Simulation summary

Formula, Symmetry, Theory, Volume [Å³ per atom]
Sc5InN6, P-3m1, r²SCAN, 11.7
ScHfTi4, "P-6, No. 174", r²SCAN, 19.2